Simulation summary

1. NH2/NH-terminated amorphous Si3N4 (4.3 NH2/nm², 4.3 NH/nm²), reaction N-H* + SiMe2(nOct)(NMe2) → N-SiMe2(nOct)* + HNMe2 (SiMe2(nOct)(NMe2) = (dimethylamino)dimethyl(octyl)silane), slab cell with a surface area of 2.33 nm²: HSE06-D3(BJ)//r²SCAN+rVV10 (remark: not checked against measurements; its edge-sharing tetrahedra may be unusually reactive; one patch of a glass that a learned potential made; the slab has a lower form) reaction energy to the adsorbed products, relative to the separated reactants -1.60 eV, E(separated products) − E(separated reactants) -1.03 eV, byproduct desorption energy, E_des 0.57 eV
2. amorphous Al2O3 film surface with an areal OH density of 7.2/nm², reaction [C5H7O2]* + Hf(NMe2)4 → NMe2* + [C5H7O2]Hf(NMe2)3* (Hf(NMe2)4 = tetrakis(dimethylamido)hafnium) at a full inhibitor layer of acetylacetone (enol) (bound by Hacac + OH* → C5H7O2* + H2O; 3.6 per nm²), less one molecule per cell,, slab cell with a surface area of 1.11 nm²: optB88-vdW//r²SCAN+rVV10 (remark: not checked against measurements; one patch of a glass that a learned potential made; the slab has a lower form) reaction energy to the adsorbed products, relative to the separated reactants 0.06 eV
3. the reaction CH2N* → HCN* + H* on N/Ti-terminated TiN(100): RPBE//rev-vdW-DF2 (remark: not checked against measurements) reaction energy E_rxn, non-interacting separate adsorbates 1.15 eV
4. H-covered Si(110) surface, apart from the reacting sites, reaction SbCl3(g) → SbCl2* + Cl* (dissociative adsorption) at two bonded surface atoms (bare Si and bare Si), lateral cell area of 1.25 nm²: HSE06-D3(BJ)//r²SCAN+rVV10 with a CCSD(T) cluster correction (remark: not checked against measurements) energy change on going from the separated reactants to the product -3.10 eV
5. the reaction Mo(OH)* → Mo* + OH* on Mo(110): optB88-vdW//rev-vdW-DF2 (remark: this method puts whole depositions too far uphill) reaction energy E_rxn, non-interacting separate adsorbates -0.37 eV
6. CH3C(C)C(C)CH2* dissociation to CH2C(C)C(C)CH2* + H* at the (0001) surface of ruthenium: rev-vdW-DF2 (remark: not checked against measurements) reaction energy E_rxn, non-interacting separate adsorbates -0.02 eV
7. *CCHCHCHCHC → *CCHCHCCHC + *H on C54-TiSi2(111) (Si-terminated): r²SCAN+rVV10//rev-vdW-DF2 (remark: not checked against measurements; the surface itself rearranges) reaction energy E_rxn, non-interacting separate adsorbates -0.15 eV
8. bare NiSi(010) surface, indexed in Pnma with b as the shortest axis, etch step CCl4(g) → CCl2 (on 2 Ni) + 2 Cl (each on 1 Si), where the CCl2 is held only through its Cl, with no bond from its C to the surface (CCl4 breaking its C-Cl bond), A = 1.13 nm² per surface cell: RPBE//r²SCAN+rVV10 (remark: not checked against measurements; a far lower form of the product probably exists; a structure isn't fully relaxed; the surface is metastable, as it has a lower form) energy change from the separated reactants to the product -0.85 eV
9. the reaction Al(CH3)* → Al* + CH3* on Cu(111): r²SCAN+rVV10//rev-vdW-DF2 (remark: this method puts whole depositions too far uphill) reaction energy E_rxn, non-interacting separate adsorbates 1.11 eV
10. Al(N(CH3)2)(Me-amd)* → Al(N(CH3)2)* + Me-amd* on the Al/Sc-terminated Al3Sc(111) surface, Me-amd: N,N'-dimethylacetamidinate: optB88-vdW//rev-vdW-DF2 (remark: this method puts whole depositions too far uphill) reaction energy E_rxn, non-interacting separate adsorbates 0.51 eV
11. amorphous Si28B24N54C8H10 cell representing SiBCN with 8 at.% H, reaction Si-N + HF → Si-F + H-N of one molecule with one Si-N bond, lowest located in a site search for this bond type: r²SCAN on r²SCAN+rVV10 geometries (remark: the same calculation in r2SCAN+rVV10 missed its lab check on reaction energies; the glass is a bond-switching model; this glass's gap and easiest reactions may be those of defects) energy change on reaction, starting from the free gas and the gas-free glass (negative when favoured) -2.90 eV
12. the reaction Rh(CH2CHCHCH2)(Cp)* + O* → Rh(CH2CHCHCH)(Cp)* + OH* on Rh(111): rev-vdW-DF2 (remark: this method puts whole depositions too far uphill) reaction energy E_rxn, non-interacting separate adsorbates -0.37 eV
13. amorphous SiO2 with 4.1 OH per nm², reaction C3H9OSi* + H* → C3H10OSi at a full inhibitor layer of hexamethyldisilazane (bound by SiMe3(NHSiMe3) + H* → SiC3H9* + SiC3H11N; 2.8 per nm²), 1.45 nm² cell: ωB97M-V//r²SCAN+rVV10 (remark: r2SCAN+rVV10 missed its lab check on layers' densities and losses; one patch of a glass that a learned potential made; the slab has a lower form) energy change of reaction, with the products still adsorbed 1.45 eV, E_rxn, separated final state 2.17 eV, byproduct desorption energy, E_des 0.72 eV
14. bare W(110), reaction Hf(NEtMe)4 → C12H31HfN4* + H* (by C-H scission; Hf(NEtMe)4 = tetrakis(ethylmethylamido)hafnium) at a full inhibitor layer of butanal (bound by butanal → C4H7O* + ½ H2; 4.0 per nm²), less one molecule per cell,, 1.48 nm² cell: r²SCAN+rVV10 (remark: not checked against measurements; a product has no bond to the surface, and might desorb) reaction energy to the adsorbed products, relative to the separated reactants -0.79 eV
15. otherwise H-covered Si(111), reaction CH3* + H* → CH4(g) (recombinative desorption) at two neighbouring top atoms (Si-CH3 and Ge-H), 1.15 nm² cell: rev-vdW-DF2//r²SCAN+rVV10 (remark: not checked against measurements; a state with two lone dangling bonds may have a lower, spin-polarized form) E_rxn to fully separated products 1.81 eV, pre-desorption reaction energy (to adsorbed products) 1.70 eV, E_des (product) 0.11 eV
16. reaction Co(tmeda)* → Co(CH3N(CH2)CH2CH2N(CH3)CH3)* + H* on Co/Si-terminated CoSi(100), tmeda: tetramethylethylenediamine: rev-vdW-DF2 (remark: this method puts whole depositions too far uphill) reaction energy E_rxn, non-interacting separate adsorbates -0.17 eV
17. AlN(0001) surface terminated by NH2 on three quarters of the top Al and by NH3 on the remaining quarter, reaction N-H* + Ru(acac)2(CO)2 → N-Ru(acac)(CO)2* + Hacac (Ru(acac)2(CO)2 = bis(acetylacetonato)dicarbonylruthenium), slab cell with a surface area of 1.00 nm²: optB88-vdW//r²SCAN+rVV10 (remark: not checked against measurements; the polar slab has an unscreened field) reaction energy to the adsorbed products, relative to the separated reactants 0.19 eV, E(separated products) − E(separated reactants) 0.92 eV, energy of the separated products relative to the separated reactants, with surface annealing -0.28 eV, byproduct desorption energy, E_des 0.73 eV
18. pristine Co(0001), reaction [C5H7O2]* + Hf(NMe2)4 → NMe2* + [C5H7O2]Hf(NMe2)3* (Hf(NMe2)4 = tetrakis(dimethylamido)hafnium) at a full inhibitor layer of acetylacetone (enol) (bound by Hacac → C5H7O2* + ½ H2; 2.7 per nm²), less one molecule per cell,, slab cell with a surface area of 1.47 nm²: optB88-vdW//r²SCAN+rVV10 (remark: not checked against measurements) reaction energy to the adsorbed products, relative to the separated reactants -1.02 eV
19. decomposition of RuH2(PF3)2* to RuH2(PF3)* + PF3* on Al-terminated RuAl(100) with an overlayer of 7.4 Al atoms nm⁻², lateral cell area: 1.07 nm²: optB88-vdW//rev-vdW-DF2 (remark: this method puts whole depositions too far uphill) reaction energy E_rxn, non-interacting separate adsorbates 0.20 eV
20. surface reaction CH3NC(CH3)NCH2_ads → CH3NC(CH3)NCH_ads + H_ads on NiAl(110), Al/Ni termination: rev-vdW-DF2 (remark: not checked against measurements) reaction energy E_rxn, non-interacting separate adsorbates 0.26 eV
21. amorphous HfO2 film surface with an areal OH density of 6.7/nm², reaction OH* + MeSO3H → O3SMe* + H2O (MeSO3H = methanesulfonic acid), slab cell with a surface area of 1.19 nm²: optB88-vdW//r²SCAN+rVV10 (remark: not checked against measurements; one patch of a glass that a learned potential made; other bonds change too) E(separated products) − E(separated reactants) -0.10 eV, byproduct desorption energy, E_des 1.88 eV
22. adsorbed H2O + adsorbed Cl → adsorbed HCl + adsorbed OH on Al-terminated θ-CuAl2(001): RPBE//rev-vdW-DF2 (remark: not checked against measurements) reaction energy E_rxn, non-interacting separate adsorbates 0.50 eV
23. I* + Si3H8* → HI* + SiH3SiH2SiH2* on Si-terminated NbSi2(10-12): r²SCAN+rVV10//rev-vdW-DF2 (remark: not checked against measurements) reaction energy E_rxn, non-interacting separate adsorbates 1.06 eV
24. surface reaction CH2CHCHCH2O(ads) + O(ads) → CH2CHCHCHO(ads) + OH(ads) on Ir(211): optB88-vdW//rev-vdW-DF2 (remark: not checked against measurements) reaction energy E_rxn, non-interacting separate adsorbates -0.31 eV